DFT results

[r²SCAN molecular dynamics] Si₂N₂O, N PKA, sinoite (c < b < a), bonded to 3 Si, 200-atom model, 0 K, kick ~3° from [100], 59° from aiming at a bonded neighbour, trajectory line 1.1 Å from the O atom 2.5 Å ahead, 18.8 eV knock-on, one trajectory: PE at 2.8 fs, referenced to the perfect lattice = 1.61 eV, PE at 3.5 fs, referenced to the perfect lattice = 2.36 eV, PE at 5.65 fs, referenced to the perfect lattice = 4.58 eV, PE at 7.96 fs, referenced to the perfect lattice = 6.66 eV, PE at 12.26 fs, referenced to the perfect lattice = 10.45 eV, PE at 17.54 fs, referenced to the perfect lattice = 12.69 eV
[r²SCAN molecular dynamics] SiO₂, O PKA, α-quartz structure, PKA coordinated by 2 Si, 180-atom supercell, T = 0 K, recoil direction ~3° from [10-10] and 28° from the direction to a bonded neighbor, impact parameter 0.8 Å to the Si atom 1.4 Å ahead, single trajectory at a PKA energy of 35.7 eV: PE at 27.77 fs, referenced to the perfect lattice = 21.07 eV, PE at 41.25 fs, referenced to the perfect lattice = 25.33 eV, PE at 63.06 fs, referenced to the perfect lattice = 20.89 eV, PE at 94.01 fs, referenced to the perfect lattice = 20.08 eV, PE at 140.12 fs, referenced to the perfect lattice = 18.54 eV, PE at 208.23 fs, referenced to the perfect lattice = 16.19 eV
[RPBE on r²SCAN geometries] hexagonal GaN in P6₃mc, N PKA, one trajectory in a 192-atom wurtzite supercell at 0 K, primary knock-on atom bound to 4 Ga and given 20.6 eV of kinetic energy, impulse approx. 3° from [10-10] and 59° from aiming at a bonded neighbour, launch line offset 0.5 Å from the Ga atom 3.7 Å ahead (remark: not checked against measurements): trajectory's peak potential energy above that of the defect-free crystal = 15.99 eV
[r²SCAN molecular dynamics] HfO₂, Hf PKA, monoclinic baddeleyite, a < b < c, β = 99°, 7-fold coordinated by O, 192-atom cell at 0 K, recoil about 3° off [001] and 31° from the nearest bond direction, path passing 1.1 Å from the O atom 1.8 Å ahead, single trajectory at 39.1 eV recoil energy: PE at 93.3 fs, referenced to the perfect lattice = 25.90 eV, PE at 139.5 fs, referenced to the perfect lattice = 27.65 eV, PE at 205.9 fs, referenced to the perfect lattice = 24.38 eV, PE at 308.85 fs, referenced to the perfect lattice = 20.56 eV, PE at 462.59 fs, referenced to the perfect lattice = 18.82 eV, PE at 695.09 fs, referenced to the perfect lattice = 15.63 eV
[HSE06 on r²SCAN geometries] ordered In₀.₅Ga₀.₅As, Ga PKA, single 14.3 eV PKA trajectory in CuAu-ordered zinc blende, 144-atom cell, T = 0 K, struck atom bonded to 4 As, kicked about 3° off [001] and 55° from the nearest bond, line passing 1.9 Å from the As atom 4.6 Å ahead (remark: not checked against measurements): trajectory's peak potential energy above that of the defect-free crystal = 11.38 eV
[RPBE on r²SCAN geometries] MoS2, recoiling Mo atom, 2H polytype, bonded to 6 S, 150-atom cell at 0 K, at r2SCAN+rVV10's lattice, kicked along [0.69 0.31 -1 -0.51], 31° from pointing at a bonded neighbour, on a line that passes 1.2 Å from the S atom 2.1 Å ahead, one trajectory after a recoil of 22.6 eV (remark: not checked against measurements): trajectory's peak potential energy above that of the defect-free crystal = 16.91 eV